Calculated properties

Crystal; System; Theory; Remark; Result
heavily bismuth-doped 3C-SiC (F-43m, doping concentration 1.8×10²¹ cm⁻³, 3.7% Si-site substitution); periodic array of neutral dopants, at the undoped r2SCAN lattice, no spin-orbit coupling; TASK on r²SCAN geometries; not checked against measurements; electron Fermi energy (E_F − E_c) with the donors replaced by host atoms and their electrons compensated by jellium 0.766 eV
heavily chlorine-doped β-Ga₂O₃ (C2/m) with dopants occupying 5.56% of the oxygen sites (3.2×10²¹ atoms/cm³); periodic array of neutral dopants, site beside 3 Ga (1 of them tetrahedral), at the undoped r2SCAN lattice, no spin-orbit coupling; LAK on r²SCAN geometries; not checked against measurements; "Fermi energy measured from the bottom of the conduction band for rigid filling of the undoped host bands with as many electrons 1.880 eV; rigid-band DOS at E_F of the host at the same n-type carrier concentration 3.6e+21 per eV per cm³"
SiGe:P (F-43m, N_P = 3.7×10²⁰ cm⁻³, 1.56% of Ge sites); ordered alloy, periodic array of neutral dopants, at the undoped r2SCAN lattice, no spin-orbit coupling; TASK on r²SCAN geometries; not checked against measurements; Fermi level position with respect to the conduction band edge (E_F − E_c) 0.140 eV
Sn-substituted InGaZnO₄ (R3m, 25% of the In sublattice, 3.1×10²¹ cm⁻³); crystal with Ga and Zn in separate layers, periodic array of neutral dopants, at the undoped r2SCAN lattice, no spin-orbit coupling; HSE06 on r²SCAN geometries; "not checked against measurements; the Fermi level is uncertain"; Fermi level position with respect to the conduction band edge (E_F − E_c) 2.100 eV
SiGe (F-43m) with P on 6.25% of the Ge sites (1.5×10²¹ cm⁻³); ordered alloy, periodic array of neutral dopants, at the undoped r2SCAN lattice, no spin-orbit coupling; TASK on r²SCAN geometries; "not checked against measurements; the sampled k-points may miss some valleys"; Fermi level position with respect to the conduction band edge (E_F − E_c) 0.356 eV
heavily bismuth-doped 3C-SiC (F-43m, doping concentration 1.8×10²¹ cm⁻³, 3.7% C-site substitution); periodic array of neutral dopants, at the undoped r2SCAN lattice, no spin-orbit coupling; LAK on r²SCAN geometries; not checked against measurements; "Fermi energy measured from the bottom of the conduction band for rigid filling of the undoped host bands with as many electrons 0.694 eV; rigid-band DOS at E_F of the host at the same n-type carrier concentration 4.4e+21 per eV per cm³"
β-Ga2O3 (C2/m) with Nb on 8.33% of the Ga sites (3.2×10²¹ cm⁻³); periodic array of neutral dopants, site beside 6 O, at the undoped r2SCAN lattice, site symmetry m, no spin-orbit coupling; LAK on r²SCAN geometries; "not checked against measurements; dopant states pin the Fermi level, so the carrier count is an estimate"; "Fermi energy measured from the bottom of the conduction band for rigid filling of the undoped host bands with as many electrons 0.517 eV; rigid-band DOS at E_F of the host at the same n-type carrier concentration 9.3e+20 per eV per cm³"
SiGe:Sb (F-43m, N_Sb = 8.7×10²⁰ cm⁻³, 3.7% of Ge sites); ordered alloy, periodic array of neutral dopants, at the undoped r2SCAN lattice, no spin-orbit coupling; LAK on r²SCAN geometries; not checked against measurements; Fermi level position with respect to the conduction band edge (E_F − E_c) 0.252 eV
F-43m InP with [Se_P] = 1.2×10²¹ cm⁻³ (6.25% of P sites); periodic array of neutral dopants, at the undoped r2SCAN+rVV10 lattice, no spin-orbit coupling; LAK on r²SCAN geometries; "not checked against measurements; the sampled k-points may miss some valleys"; electron Fermi energy (E_F − E_c) with the donors replaced by host atoms and their electrons compensated by jellium 0.907 eV
bulk ZnO (P63mc) in which iodine occupies 2.78% of the oxygen positions (impurity density 1.2×10²¹ cm⁻³); periodic array of neutral dopants, at the undoped r2SCAN lattice, no spin-orbit coupling; HSE06 on r²SCAN geometries; not checked against measurements; electron Fermi energy (E_F − E_c) with the donors replaced by host atoms and their electrons compensated by jellium 1.214 eV
SiGe:P (F-43m, N_P = 3.7×10²⁰ cm⁻³, 1.56% of Si sites); ordered alloy, periodic array of neutral dopants, at the undoped r2SCAN lattice, no spin-orbit coupling; HSE06 on r²SCAN geometries; not checked against measurements; "Fermi energy measured from the bottom of the conduction band for rigid filling of the undoped host bands with as many electrons 0.155 eV; rigid-band DOS at E_F of the host at the same n-type carrier concentration 3.6e+21 per eV per cm³"
Ti-substituted InGaZnO₄ (R3m, 11.1% of the Zn sublattice, 1.4×10²¹ cm⁻³); crystal with Ga and Zn in separate layers, periodic array of neutral dopants, at the undoped r2SCAN lattice, no spin-orbit coupling; r2SCAN meta-GGA; "not checked against measurements; dopant states pin the Fermi level, so the carrier count is an estimate"; "Fermi energy measured from the bottom of the conduction band for rigid filling of the undoped host bands with as many electrons 1.448 eV; rigid-band DOS at E_F of the host at the same n-type carrier concentration 2.3e+21 per eV per cm³"
Ta-substituted InGaZnO₄ (R3m, 25% of the Zn sublattice, 3.1×10²¹ cm⁻³); crystal with Ga and Zn in separate layers, periodic array of neutral dopants, at the undoped r2SCAN lattice, site symmetry m, no spin-orbit coupling; TASK on r²SCAN geometries; "not checked against measurements; another form is close in energy, and other methods may prefer it; the band is ill-defined, so it's taken as rigid; the Fermi level is uncertain; dopant states pin the Fermi level, so the carrier count is an estimate"; Fermi level position with respect to the conduction band edge (E_F − E_c) 2.355 eV
tetragonal SnO₂ (P42/mnm) with 3.12% of the O atoms replaced by Cl (1.7×10²¹ cm⁻³); periodic array of neutral dopants, at the undoped r2SCAN lattice, site symmetry mm2, no spin-orbit coupling; r2SCAN meta-GGA; "not checked against measurements; another form is close in energy, and other methods may prefer it"; electron Fermi energy (E_F − E_c) with the donors replaced by host atoms and their electrons compensated by jellium 1.587 eV
Ge (Fd-3m) with Te on 1.56% of the Ge sites (6.8×10²⁰ cm⁻³); periodic array of neutral dopants, at the undoped r2SCAN lattice, no spin-orbit coupling, conduction band edge taken at L; HSE06 on r²SCAN geometries; not checked against measurements; "Fermi energy measured from the bottom of the conduction band for rigid filling of the undoped host bands with as many electrons 0.520 eV; rigid-band DOS at E_F of the host at the same n-type carrier concentration 7.2e+21 per eV per cm³"
heavily antimony-doped 3C-SiC (F-43m, doping concentration 1.5×10²¹ cm⁻³, 3.12% Si-site substitution); periodic array of neutral dopants, at the undoped r2SCAN lattice, no spin-orbit coupling; r2SCAN meta-GGA; not checked against measurements; electron Fermi energy (E_F − E_c) with the donors replaced by host atoms and their electrons compensated by jellium 0.644 eV
niobium-doped β-Ga₂O₃ (C2/m) at a doping level of 9.5×10²⁰ cm⁻³ (2.5% of the gallium sites); periodic array of neutral dopants, site beside 6 O, at the undoped r2SCAN lattice, site symmetry m, no spin-orbit coupling; r2SCAN meta-GGA; "not checked against measurements; dopant states pin the Fermi level, so the carrier count is an estimate"; "Fermi energy measured from the bottom of the conduction band for rigid filling of the undoped host bands with as many electrons 0.754 eV; rigid-band DOS at E_F of the host at the same n-type carrier concentration 1.2e+21 per eV per cm³"
Ia-3 In₂O₃ containing 1.9×10²¹ F atoms/cm³ in place of 4.17% of the O atoms; periodic array of neutral dopants, at the undoped r2SCAN lattice, no spin-orbit coupling; LAK on r²SCAN geometries; not checked against measurements; electron Fermi energy (E_F − E_c) with the donors replaced by host atoms and their electrons compensated by jellium 1.660 eV
SiGe:Bi (F-43m, N_Bi = 3.7×10²⁰ cm⁻³, 1.56% of Ge sites); ordered alloy, periodic array of neutral dopants, at the undoped r2SCAN lattice, no spin-orbit coupling; LAK on r²SCAN geometries; not checked against measurements; "Fermi energy measured from the bottom of the conduction band for rigid filling of the undoped host bands with as many electrons 0.145 eV; rigid-band DOS at E_F of the host at the same n-type carrier concentration 3.9e+21 per eV per cm³"
bulk ZnO (P63mc) in which scandium occupies 6.25% of the zinc positions (impurity density 2.6×10²¹ cm⁻³); periodic array of neutral dopants, at the undoped r2SCAN lattice, no spin-orbit coupling; LAK on r²SCAN geometries; not checked against measurements; "Fermi energy measured from the bottom of the conduction band for rigid filling of the undoped host bands with as many electrons 1.737 eV; rigid-band DOS at E_F of the host at the same n-type carrier concentration 3.3e+21 per eV per cm³"
ZnO (P63mc) with H on 2.78% of the O sites (1.2×10²¹ cm⁻³); periodic array of neutral dopants, at the undoped r2SCAN lattice, site symmetry 3m, no spin-orbit coupling; r2SCAN meta-GGA; "not checked against measurements; another form is close in energy, and other methods may prefer it"; Fermi level position with respect to the conduction band edge (E_F − E_c) 0.982 eV
Ia-3 phase of In₂O₃ with hafnium incorporated at 3.12% of its indium sites (9.5×10²⁰ dopants per cm³); periodic array of neutral dopants, site beside 6 O, at the undoped r2SCAN lattice, site symmetry 2, no spin-orbit coupling; LAK on r²SCAN geometries; "not checked against measurements; another form is close in energy, and other methods may prefer it"; electron Fermi energy (E_F − E_c) with the donors replaced by host atoms and their electrons compensated by jellium 1.174 eV
Re-substituted 2H-MoSe₂ (P63/mmc, 12.5% of the Mo sublattice, 2.0×10²¹ dopants/cm³); bulk layered crystal, periodic array of neutral dopants, at the undoped r2SCAN+rVV10 lattice, no spin-orbit coupling; LAK on r²SCAN+rVV10 geometries; "not checked against measurements; the sampled k-points may miss some valleys"; electron Fermi energy (E_F − E_c) with the donors replaced by host atoms and their electrons compensated by jellium 0.231 eV
Si:As (Fd-3m, [As] = 3.9×10²⁰ cm⁻³, 0.781% of Si sites); periodic array of neutral dopants, at the undoped r2SCAN lattice, no spin-orbit coupling; HSE06 on r²SCAN geometries; not checked against measurements; electron Fermi energy (E_F − E_c) with the donors replaced by host atoms and their electrons compensated by jellium 0.167 eV
4H-SiC (P63mc) with N on 1.56% of the C sites (7.6×10²⁰ cm⁻³); periodic array of neutral dopants, site beside 4 Si (quasi-cubic), at the undoped r2SCAN lattice, site symmetry 3m, no spin-orbit coupling; r2SCAN meta-GGA; "not checked against measurements; another form is close in energy, and other methods may prefer it"; "Fermi energy measured from the bottom of the conduction band for rigid filling of the undoped host bands with as many electrons 0.290 eV; rigid-band DOS at E_F of the host at the same n-type carrier concentration 5.7e+21 per eV per cm³"
Sb-doped SnO₂ (P42/mnm, 2.08% of Sn sites substituted, 5.7×10²⁰ cm⁻³); periodic array of neutral dopants, at the undoped r2SCAN lattice, no spin-orbit coupling; r2SCAN meta-GGA; not checked against measurements; electron Fermi energy (E_F − E_c) with the donors replaced by host atoms and their electrons compensated by jellium 0.900 eV
SiGe (F-43m) with P on 3.7% of the Ge sites (8.7×10²⁰ cm⁻³); ordered alloy, periodic array of neutral dopants, at the undoped r2SCAN lattice, no spin-orbit coupling; HSE06 on r²SCAN geometries; not checked against measurements; "Fermi energy measured from the bottom of the conduction band for rigid filling of the undoped host bands with as many electrons 0.269 eV; rigid-band DOS at E_F of the host at the same n-type carrier concentration 5.2e+21 per eV per cm³"
β-Ga2O3 (C2/m) with F on 2.78% of the O sites (1.6×10²¹ cm⁻³); periodic array of neutral dopants, site beside 3 Ga (1 of them tetrahedral), at the undoped r2SCAN lattice, site symmetry m, no spin-orbit coupling; r2SCAN meta-GGA; "not checked against measurements; another form is close in energy, and other methods may prefer it"; "Fermi energy measured from the bottom of the conduction band for rigid filling of the undoped host bands with as many electrons 1.358 eV; rigid-band DOS at E_F of the host at the same n-type carrier concentration 2.3e+21 per eV per cm³"
Te-substituted Si (Fd-3m, dopant site fraction 3.12%, dopant density 1.5×10²¹ cm⁻³); periodic array of neutral dopants, at the undoped r2SCAN lattice, no spin-orbit coupling; LAK on r²SCAN geometries; not checked against measurements; Fermi level position with respect to the conduction band edge (E_F − E_c) 0.510 eV
GaN:S (P6_3mc, N_S = 9.2×10²⁰ cm⁻³, substitutional on 2.08% of the N sublattice); periodic array of neutral dopants, at the undoped r2SCAN lattice, no spin-orbit coupling; LAK on r²SCAN geometries; not checked against measurements; "Fermi energy measured from the bottom of the conduction band for rigid filling of the undoped host bands with as many electrons 1.134 eV; rigid-band DOS at E_F of the host at the same n-type carrier concentration 1.7e+21 per eV per cm³"
heavily Sb-doped 4H-SiC (P6_3mc) with 2.78% substitution on the Si sublattice (1.3×10²¹ cm⁻³); periodic array of neutral dopants, site beside 4 C (quasi-cubic), at the undoped r2SCAN lattice, site symmetry 3m, no spin-orbit coupling; TASK on r²SCAN geometries; "not checked against measurements; another form is close in energy, and other methods may prefer it"; electron Fermi energy (E_F − E_c) with the donors replaced by host atoms and their electrons compensated by jellium 0.433 eV
InAs:Sn (F-43m, N_Sn = 6.6×10²⁰ cm⁻³, 3.7% of In sites); periodic array of neutral dopants, at the undoped r2SCAN+rVV10 lattice, no spin-orbit coupling; HSE06 on r²SCAN geometries; "not checked against measurements; the sampled k-points may miss some valleys"; electron Fermi energy (E_F − E_c) with the donors replaced by host atoms and their electrons compensated by jellium 1.402 eV